DFT results

trigonal CsDy(SO4)2 (P-3, no. 147) by HSE06 hybrid DFT (remark: 4f levels left out) -> calculated electronic band gap 7.59 eV
monoclinic MgSb2Se4 (C2/m, no. 12) by HSE06 hybrid DFT -> calculated electronic band gap 1.27 eV
monoclinic silicon pyrophosphate (P21/c, no. 14) by HSE06 hybrid DFT -> calculated electronic band gap 7.50 eV
orthorhombic Rb2PtP2 (Cmcm, no. 63) by HSE06 hybrid DFT -> calculated electronic band gap 1.42 eV
triclinic CaFeV(P2O7)2 (P1, no. 1) by HSE06 hybrid DFT -> calculated electronic band gap 2.57 eV
triclinic C32H16Cl2GeN8 (P-1, no. 2) by HSE06 hybrid DFT -> calculated electronic band gap 1.30 eV
monoclinic CuClF10 (P21/c, no. 14) by HSE06 hybrid DFT -> calculated electronic band gap 1.82 eV
tetragonal LiCuAu2 (P4/mmm, no. 123) by HSE06 hybrid DFT -> calculated electronic band gap 0.00 eV
monoclinic C10H12BN3O2 (Pc, no. 7) by HSE06 hybrid DFT -> calculated electronic band gap 3.97 eV
tetragonal Au2SiTe4 (I-42m, no. 121) by HSE06 hybrid DFT -> calculated electronic band gap 0.00 eV
monoclinic LiClO4·H2O (C2/c, no. 15) by r2SCAN meta-GGA -> calculated electronic band gap 6.70 eV
cubic TiMnRhSi (F-43m, no. 216) by HSE06 hybrid DFT -> calculated electronic band gap 1.35 eV
K3ScBr6 (P21/c) by HSE06 hybrid DFT -> calculated electronic band gap 4.82 eV
Na2Cd3Br8 (C2/m) by HSE06 hybrid DFT -> calculated electronic band gap 4.02 eV
rhombohedral Tl2InCrCl6 (R-3, no. 148) by r2SCAN+U+rVV10 -> calculated electronic band gap 1.62 eV
monoclinic KNa2TlCl4 (P2/m, no. 10) by HSE06 hybrid DFT -> calculated electronic band gap 4.50 eV
triclinic CsCuMnBr6 (P1, no. 1) by r2SCAN+U+rVV10 -> calculated electronic band gap 0.40 eV
orthorhombic Rb2MnTiS4 (Fddd, no. 70) by HSE06 hybrid DFT -> calculated electronic band gap 2.19 eV
monoclinic PbMn(PO4)2 (C2/m, no. 12) by HSE06 hybrid DFT -> calculated electronic band gap 3.22 eV
orthorhombic Ho2Te5 (Cmcm, no. 63) by HSE06 hybrid DFT (remark: 4f levels left out) -> calculated electronic band gap 0.00 eV
tetragonal Ti4VRu5 (P4/mmm, no. 123) by r2SCAN meta-GGA -> calculated electronic band gap 0.00 eV
trigonal CaFeZn2H8 (P-3, no. 147) by HSE06 hybrid DFT -> calculated electronic band gap 3.10 eV
Cs3Ce2DyS6 (C2/m) by HSE06 hybrid DFT (remark: 4f levels left out) -> calculated electronic band gap 2.79 eV
trigonal GdYCF2 (P3m1, no. 156) by HSE06 hybrid DFT -> calculated electronic band gap 1.90 eV